Calculated properties

Within HSE06-D3(BJ)//r2SCAN+rVV10 with a CCSD(T) cluster correction, the etch step (*O)3SiH + HF(g) + H2O(g) → (*O)2SiHF + *OH + H2O(g) (HF breaking the Si-O back bond, with H2O as the proton's relay) on (101) face of α-cristobalite SiO₂ carrying 4.9 Si–H per nm² (in-plane cell area of 1.63 nm²) (remark: not checked against measurements) is found to have a simultaneous adsorption energy of both reactant molecules (below zero when bound) of -0.69 eV, a net energy change from isolated reactants to isolated products of 0.14 eV and an energy change on forming the adsorbed products from the separated reactants of -0.30 eV. Within LAK on r2SCAN geometries, an In atom (bonded to 6 O; to 5 O without the defect; 3.09 Å from the defect) at interstitial H (charge -1; as a hydroxyl; nearest metals Zn at 2.3 Å, In at 2.6 Å, Ga at 2.8 Å, In at 2.9 Å and Zn at 3.0 Å) in a-In–Ga–Zn–O with cation ratio In:Ga:Zn = 5:1:3 (remark: such values missed their lab check, which had only other elements; a learned potential made the glass; it may ionize in a larger cell; metals trap two of the electrons, and in HSE06 such forms are almost never as stable as charge +1) is found to have a ¹¹⁵In C_Q of -169 MHz. A nearest-neighbor Clᵢ–Bi_Si pair in diamond cubic silicon (N↑ − N↓ equivalent to 0 μB at q = +2 and 1 μB at q = +1) was studied in HISS (remark: one charge is never the lowest (negative U); the pair isn't bound at some charges), where its ΔQ (+2/+1) equals 2.49 amu^½ Å and its maximum atomic displacement between charge states +2 and +1 equals 0.35 Å. Within r2SCAN+rVV10, the band of the antisymmetric C-H stretch of CH3 bonded to Si (6 modes per cell) at the reacting site after the step SiMe3(NMe2) → SiMe3* + NMe2* on bare Cu(110) surface (simulation cell of 1.1 nm²) (remark: the product may have lower forms) is found to have an average interatomic distance in the bonds that stretch of 1.095 Å and a longitudinal interatomic force constant (Cartesian IFC) of the bond of 29.7 eV/Å². An ordered monolayer of the amine C6H7N (R-NH2 → RNH2*, R = phenyl) on pristine Pt(111) (Γ = 4.28 molecules nm⁻², 2/cell) was studied in r2SCAN+rVV10 on rev-vdW-DF2 geometries (remark: not checked against measurements; not every molecule is bonded to the surface), where its monolayer formation energy per molecule from the uncoated substrate and the vapor (negative values favorable) equals -1.34 eV. A hydroxyl's O at interstitial H (charge +1) in a-In-Ga-O (cation ratio In:Ga = 1:2) was studied in LAK ΔSCF on r2SCAN geometries (remark: a learned potential made the glass; without the cell's charged background, about 0.2 eV higher per unit of positive charge; some sites aren't minima in HSE06; some sites include a lasting rearrangement of the glass), where its O 1s ⟨ΔEb⟩ over 32 sites (zero at the mean O binding energy of the film without defects) equals 1.43 eV, its Eb(O 1s, lowest of 32 sites) − Eb(O 1s, defect-free film mean) equals 0.72 eV, its ΔBE(O 1s) relative to the O mean in the defect-free film (max of 32 sites) equals 2.51 eV, its O 1s BE shift vs. the defect-free film's O mean (average of the 7 sites with 2 Ga as bonded neighbors) equals 1.71 eV, its chemical shift of the O 1s binding energy with respect to its average in the defect-free film, averaged over the 7 O atoms bound to 2 In and 1 Ga equals 1.33 eV and its chemical shift of the O 1s binding energy with respect to its average in the defect-free film, averaged over the 10 O atoms bound to 1 In and 1 Ga equals 1.43 eV. Within r2SCAN on HSE06 geometries, a nearest-neighbor B_C–B_C pair in 3C-silicon carbide (3C polytype, charge +1, spin 1/2, about Cs symmetry, nucleus: Si with 3 C at 1.86 to 1.90 Å and 1 B at 2.14 Å, 2.14 Å from the atom with the most spin, mean of 2 alike) (remark: probably depends on the cell's size) is found to have a local spin population from Voronoi analysis of 0.021 electrons. a silicon dangling bond with back bonds to two oxygen atoms and one silicon atom near the interface of SiO₂ with Si₀.₇₅Ge₀.₂₅(110) strained to match the silicon lattice (1.4 Å into the amorphous SiO2 from interface 1, total charge 0, reaction: Si• + H2S → Si-SH + H) was studied in LC-ωPBE (remark: one path at one site in one model; the bonds that change differ from those named; the released atom ends up bonded, not free; an end point may not be fully relaxed; the path dips below its start; not checked against measurements), where its ΔE = E_final − E_initial equals -1.37 eV. Within PBEsol ΔSCF on r2SCAN+rVV10 geometries, an F atom (bonded to Si; one of 2 alike) of intact adsorbed SiF4 on hydroxylated anatase TiO₂(001) surface (4.7 terminal OH/nm²) (at a coverage of 0.78/nm²) (remark: its lab check passed, but had no case like this; the real surface's full reconstruction is left out) is found to have a F 1s BE (vs. E_vac of the adsorbate-free surface, one-point calibration to experiment) of 692.01 eV. Within DD-PBE0 on HSE06 geometries, a nearest-neighbor Mg_Al–B_Al pair in wurtzite aluminum nitride (charge +1, spin 1, about Cs symmetry, nucleus: N with 3 Al at 1.89 to 1.92 Å, with the most spin) is found to have an isotropic ¹⁴N hfcc of 12.4 MHz, a ¹⁴N anisotropic hyperfine constant b (A∥ = a + 2b) of 18.5 MHz, a quadrupolar coupling constant CQ for nitrogen-14 of 5.71 MHz and a local spin population from Voronoi analysis of 0.816 electrons. interstitial H near the HfO₂/Ge(001) interface (0.4 Å into the Ge from interface 2, the lower (001) face of Ge against HfO2, bonded to 1 O at charge +1, bonded to 1 O at charge -1, Fermi level at the VBM of Ge, against H2 molecules) was studied in HSE06 (remark: one site in one model; includes a wider rearrangement of the stack; the H stays a proton, with its electrons on the stack's own atoms; its depth differs with its charge; not checked against measurements), where its formation energy of the -1 charge state equals 0.87 eV. C2H4 adsorbed on bare Al(111) (coverage 0.91 per nm², intact) was studied in r2SCAN+rVV10, where its surface preparation energy (distortion to the adsorption geometry) equals 0.31 eV, its deformation energy of the adsorbate equals 2.31 eV, its interaction energy between the distorted adsorbate and distorted surface equals -3.06 eV, its nonlocal dispersion contribution to the adsorption energy equals -0.16 eV, its ΔZPE_ads equals 0.01 eV and its highest harmonic wavenumber of the adsorbate equals 3070 cm-1. Within PBEsol, Hf-doped wurtzite AlN with Hf on 6.25% of cation sites and charge-compensating vacancies on 2.08% of cation sites ((0001)-oriented film at +1% epitaxial strain, biaxial, one Al₄₄Hf₃N₄₈ special quasirandom structure, uniform switching through the hexagonal layered (h-BN-type) phase) (remark: the same calculation in r2SCAN+rVV10 missed its lab check; real films switch at far lower fields) is found to have an Ec,int from the path's maximum slope, forward direction of 22.8 MV/cm and an intrinsic coercive field from the maximum slope of the switching path, backward of 22.8 MV/cm. A nearest-neighbor Liᵢ–Be_Ga pair in zincblende gallium arsenide (charge 0, atom: Li with 1 Be at 2.41 Å, 3 Ga at 2.60 Å and 6 As at 2.68 to 2.89 Å, part of the defect) was studied in r2SCAN ΔSCF (remark: such values missed their lab check, which had only other elements; one k-point can split like atoms by about 0.3 eV), where its Li 1s core-level binding energy shift relative to substitutional Li on the Ga site in charge state -2 equals 3.00 eV, its initial-state contribution to the Li 1s core-level shift relative to substitutional Li on the Ga site in charge state -2 equals 2.80 eV and its final-state screening term in ΔEB(Li 1s) relative to Li_Ga(q = -2) equals 0.20 eV. a short-circuited Mo(110)/ZrO₂(001)/Mo(110) capacitor with a polar Pca2_1 film (8 cation planes thick, bcc Mo strained to fit the film, abrupt single-domain model, polarization counted from cubic fluorite, with 1/2 O removed and 1/2 N added for each outermost cation at its top interface, polarized away from the top interface) was studied in r2SCAN+rVV10 (remark: not checked against measurements), where its ratio of the out-of-plane polarization in the middle of the film to that of the bulk equals 101 %. the reaction ScCp2Cl(g) + 1/2 Si2H6(g) → ScSi(s) + 2 CpH(g) + HCl(g) was studied in optB88-vdW//rev-vdW-DF2 (remark: this method missed its lab check, putting depositions too far uphill), where its reaction energy (electronic) equals 2.58 eV, its Gibbs free energy of reaction at 200 °C and 1 bar partial pressure of each gas equals 1.67 eV, its Gibbs free energy of reaction at 300 °C and 1 bar partial pressure of each gas equals 1.47 eV and its Gibbs free energy of reaction at 400 °C and 1 bar partial pressure of each gas equals 1.28 eV. One CO molecule in vitreous GeSe₂ was studied in r2SCAN on r2SCAN+rVV10 geometries (remark: not checked against measurements; a learned potential made the glass; in some cells a lower path may be missing, or one of the path's saddles is unconfirmed, so the barrier may be too low, or what the saddle joins is unconfirmed, or the top is approximate, as no saddle converged), where its median of ETS − E_gas for permeation over 5 cells (TS: highest point of the easiest path through the glass, gas: free-gas reference state) equals 0.74 eV. Within rev-vdW-DF2, the band of the S-H stretch of hydrogen-bonded SH2 bonded to Zn (one mode per cell) at the reacting site before the step S-H* + SiMe3(NMe2) → S-SiMe3* + HNMe2 on sphalerite-type ZnS(110) with a 2:1 mix of molecular and dissociated (SH + H) H₂S, totaling one molecule per surface Zn (simulation cell of 1.2 nm²) is found to have an average interatomic distance in the bonds that stretch of 1.391 Å. one N2 molecule on free-standing graphene with a divacancy was studied in rev-vdW-DF2 on r2SCAN+rVV10 geometries (remark: r2SCAN+rVV10 missed its lab check on the few such cases measured; bonds of the sheet break open; the gas bonds to the opening on its way, and may stay there; the molecule splits and forms again on the way; the molecule can also react with the sheet; partly strain, at r2SCAN+rVV10's lattice constant), where its energy at the translocation transition state relative to the isolated gas species and membrane equals 3.03 eV and its permeation barrier height E(TS) − E(physisorbed) equals 3.15 eV. Si on Zn's site next to a vacancy of Zn in wurtzite ZnO (P63mc) (charge 0, C1 symmetry) was studied in HSE06 at r2SCAN's lattice (remark: further local modes may be missing), where its interatomic distance d_Si–O from the defect Si, averaged over 4 adjacent O atoms equals 1.653 Å. Within LDA, layered hexagonal (held flat) Al0.75Sc0.25N with Hf on 2.08% of the cation sites and C on 2.08% of the anion sites (stress-free, one quasi-random Al35Sc12HfCN47 cell) (remark: not checked against measurements) is found to have an energy relative to the wurtzite-type (B4) structure of 59.9 meV per formula unit. Within r2SCAN+rVV10//rev-vdW-DF2, CH3 adsorbed on Mo(110) precovered with 1.1 PhMe per nm² (A = 1.75 nm²) (remark: the same calculation in rev-vdW-DF2 missed its lab check on clean surfaces) is found to have an Ead (negative = bound) of -2.62 eV. the protolytic elimination of HF from IrH₂F₄ + H₂ to form IrH₃F₃ in the gas phase was studied in ωB97M-V//ωB97X-D3(BJ) (remark: this method missed its lab check on transition metals' reaction enthalpies; a species has a lower, rearranged form; strong spin-orbit coupling is left out; a species is a high-lying quartet, not what would really form), where its reaction enthalpy ΔHr (298 K) equals 58.6 kJ mol⁻¹, its ΔG of reaction at 100 °C and 1 bar equals 46.9 kJ mol⁻¹, its ΔG of reaction at 200 °C and 1 bar equals 44.2 kJ mol⁻¹, its ΔG of reaction at 300 °C and 1 bar equals 41.8 kJ mol⁻¹ and its ΔG of reaction at 400 °C and 1 bar equals 39.5 kJ mol⁻¹. Se-doped In₂O₃ (Ia-3, 9.5×10²⁰ cm⁻³, 3.12% of In sites substituted) (periodic neutral impurity centers of point group 1, first coordination shell of 6 O, pristine r2SCAN lattice vectors, non-SOC calculation) was studied in HSE06 on r2SCAN geometries (remark: not checked against measurements; another form is close in energy, and other methods may prefer it), where its band velocity renormalization v/v_undoped at the Fermi surface (corrected for Brillouin-zone folding) equals 0.96, its Fermi-surface spectral weight of the unfolded band equals 91 %, its Se-projected weight of the band at EF equals 1.4 % and its Fermi-surface band character from the original atom on the dopant site, before substitution equals 1.6 %.